Simulation summary

At the r2SCAN+rVV10 level, Ba2Bi2O7 in Imma shows an elastic shear modulus of 57 GPa and an E of 147 GPa. At the r2SCAN meta-GGA level, ordered Ba0.25Sr0.75B2S4 in #16 shows a bulk modulus K of 47 GPa. According to r2SCAN+rVV10, Na4Ag2VCl8 in #139 has a formation energy from the elements of -1.67 eV/atom. According to HSE06 hybrid DFT, Sr3LaAsSe3 in #217 has a computed bandgap energy of 1.83 eV. At the r2SCAN+U level, NaNi2Al2Ge2SbO12 in #2 shows a magnetization M of 0.00 μ_B/atom. At the HSE06 hybrid DFT level, NaSn2O3(OH)3 in #8 shows a computed bandgap energy of 4.54 eV. According to r2SCAN meta-GGA, a (001) slab of Rh3SnBi in #62 (remark: on (001), C next to Rh, O to Rh and Sn) has a CO2 dissociated-state energy with the fragments next to each other (r2SCAN meta-GGA) of -0.22 eV. According to DFT (PBEsol), a (0001) slab of Ca3Hf6N8 in #164 has a specific surface energy of 0.71 J/m2.